Calculated properties

Calculations on V_O near the a-HfO2/a-SiO2 interface (3.1 Å deep in the a-SiO2 layer measured from interface 1, bonded to 2 Si) with DFT (r2SCAN) (remark: one site in one model; a metastable level in HSE06; the same calculation in HSE06 missed its lab check) yield an E_t − E_v (+2/+1), a-HfO2 of 2.34 eV and an E_t − E_v (+1/0), a-HfO2 of 1.47 eV.